Calculated properties

Compound, Space group, Case, Method, Remark, Formation energy [eV]
Hf1 N2 Sc1, No. 166, "neutral Hf_Sc, 28-atom cell, chemical potentials of the pure elements", DFT-PBEsol, -, 0.51
Ag1 Cu1 In4, No. 66, "neutral In_Ag, 36-atom cell, chemical potentials of the pure elements", DFT-r2SCAN, doubtful, 0.59
TlBi2Cl7, P-1, "neutral Tl vacancy, 40-atom cell, from the pure elements", DFT-r2SCAN, doubtful: it includes the strain energy of another functional's geometry, 3.34
Al1 Cu4 Hf1, No. 216, "neutral Hf_Cu, 48-atom cell, chemical potentials of the pure elements", DFT-PBEsol, -, 1.70